{"compound": "amorphous In-Ga oxide (In:Ga = 1:5)", "system": "O atom (bonded to 3 Ga; 2.70 Å from the defect) at an O vacancy holding one H (charge -1; as H on metal; the missing O was bonded to 3 Ga; nearest metals Ga at 1.6 Å, In at 1.8 Å, Ga at 2.1 Å, Ga at 3.1 Å and Ga at 3.4 Å)", "method": "r²SCAN", "remark": "not checked against measurements; a learned potential made the glass; metals trap two of the electrons, and in HSE06 such forms are almost never as stable as charge +1; without the cell's charged background, about 0.2 eV higher per unit of positive charge; with the core hole its sign may differ", "initial-state O 1s binding-energy shift (relative to its element's mean in the defect-free film) [eV]": 0.07, "initial-state O 1s binding-energy shift (relative to the same atom without the defect) [eV]": -0.30}
{"compound": "unpassivated silicon (100) in the p(2×2) tilted-dimer structure", "system": "surface Si atom (bonded to H and 3 Si; 0.3 Å below the adsorbate-free surface's top heavy atom) beside reacted MeSH (split into CH3S (on Si) and H (on Si)), coverage 0.85 per nm²", "method": "HSE06 ΔSCF on r²SCAN+rVV10 geometries", "remark": "its lab check passed, but had no case like this; other products may be lower", "core-level Si 2p3/2 binding energy (from the vacuum level of the adsorbate-free surface, calibrated to one measured line) [eV]": 104.39, "core-level Si 2p3/2 binding-energy shift (relative to the substrate's own line) [eV]": 0.09}
{"compound": "free-standing α-Al2O3(11-20) slab (corundum, R-3c) with 6 cation layers", "system": "indexed on a 4.8 × 4.8 × 13.0 Å cell, with 4 H2O taken up on each face per 36 Å² cell", "method": "r²SCAN+rVV10", "remark": "the same calculation in HSE06 missed its lab check; some molecules are loosely bound and turn easily; sensitive to the arrangement of H; the k-mesh can miss a band edge", "ionisation energy (from the bulk band edge, face with the higher vacuum level) [eV]": 6.84, "ionisation energy (from the bulk band edge, face with the lower vacuum level) [eV]": 6.32}
{"compound": "clean tungsten (110) surface", "system": "reaction Hf(NMe2)4 → C8H23HfN4* + H* (by C-H scission; Hf(NMe2)4 = tetrakis(dimethylamido)hafnium) at a full inhibitor layer of (diethylamino)trimethylsilane (bound by SiMe3(NEt2) → SiC7H18N* + ½ H2; 2.0 per nm²), less one molecule per cell,, 1.48 nm² cell", "method": "r²SCAN+rVV10", "remark": "not checked against measurements; an unconfirmed saddle", "transition-state energy (relative to the separated reactants) [eV]": -1.60, "activation barrier (from the adsorbed state) [eV]": 0.21, "shift of the transition-state energy by the inhibitor (inhibited less uninhibited surface, each at its best site) [eV]": 2.02}